compound; space group; case; theory; computed band gap [eV]
Pb2Lu2O5; P4/mmm; on the lattice of Ba2Lu2O5; HISS+SOC; 1.40